Calculated properties

r2SCAN predicts that Mn2FeCo (space group Pmmm) (+1.5% biaxial strain in the (001) plane) has a density of states within about 0.2 eV of the Fermi level of 0.455 states/eV per atom, a mean Fermi velocity of 2.921 10⁵ m/s, a spin polarisation near the Fermi level of 62.10 % and a largest spin moment on one atom of 2.919 μB.
LDA predicts that alpha-TiO (space group C2/m) (+2% biaxial strain in the (001) plane) has a density of states within about 0.2 eV of the Fermi level of 0.350 states/eV per atom, an energy relative to the unstrained cell of 11.17 meV/atom and a mean in-plane stress, positive in tension of 8.303 GPa.
PW91 gives Cs<sub>2</sub>LiInI<sub>6</sub> (cesium lithium indium iodide) (space group P4/mmm) (remark: doubtful) a density of states within about 0.2 eV of the Fermi level of 0.127 states/eV per atom.
PBE predicts that Ba2InVO6 (space group P4/mmm) has a density of states within about 0.2 eV of the Fermi level of 0.085 states/eV per atom.